## substitutional Br impurity at a lattice site 2.2 Å beneath the (0001) surface of Ti
BEEF-vdW on rescaled rev-vdW-DF2 geometries results
remark: the same calculation in rev-vdW-DF2 missed its lab check on pure metals; magnetic, but relaxed without spin
Br-for-Ti substitutional energy with μ(Br) = E(HBr, gas) − ½E(H2, gas) and μ(Ti) = E(solid Ti) per atom: 1.43 eV
ΔE_seg (this site minus the equivalent site at 4.5 Å depth): 0.34 eV

## Zn in place of one Ru atom in the top plane of the Ru(0001) surface
RPBE on rescaled rev-vdW-DF2 geometries results
remark: the same calculation in rev-vdW-DF2 missed its lab check on pure metals
E_f(Zn_Ru) with respect to solid Zn and Ru: -0.79 eV
ΔE_seg (this site minus the equivalent site at 4.2 Å depth): -1.23 eV

## C substituting for one Si atom in the top layer of the Ni/Si-terminated NiSi(010) surface, c > a > b cell setting
r2SCAN+rVV10 on rescaled rev-vdW-DF2 geometries results
remark: the same calculation in rev-vdW-DF2 missed its lab check on pure metals
energy cost of replacing one silicon atom by carbon, relative to gaseous CH4 less 2 H2 and to solid silicon: 3.65 eV
ΔE_seg (this site minus the equivalent site at 5.0 Å depth): -0.73 eV

## Ti in place of one Si atom 4.2 Å below the Ru/Si-terminated CsCl-type RuSi(110) surface
r2SCAN+rVV10 on rescaled rev-vdW-DF2 geometries results
remark: the same calculation in rev-vdW-DF2 missed its lab check on pure metals
E_f(Ti_Si) with respect to solid Ti and Si: -1.09 eV

## Hf in place of one Si atom 3.0 Å below the Si-terminated NiSi2(111) surface
r2SCAN+rVV10 on rescaled rev-vdW-DF2 geometries results
remark: the same calculation in rev-vdW-DF2 missed its lab check on pure metals
E_f(Hf_Si) with respect to solid Hf and Si: -0.09 eV
ΔE_seg (this site minus the equivalent site at 4.6 Å depth): -0.37 eV

## tantalum in place of an tungsten atom in amorphous W4N, site average
r2SCAN results
remark: not checked against measurements; a learned potential made the glass
E_sub (vs. bulk Ta and bulk W): -0.48 eV

## lithium in place of an tantalum atom in amorphous Ru50Ta50, site average
RPBE on r2SCAN geometries results
remark: not checked against measurements; a learned potential made the glass; only 2 sites gave a value
E_sub (vs. bulk Li and bulk Ta): 1.02 eV

## copper in place of an titanium atom in amorphous TiSi, site average
PBEsol on r2SCAN geometries results
remark: not checked against measurements; a learned potential made the glass
E_sub (vs. bulk Cu and bulk Ti): 1.49 eV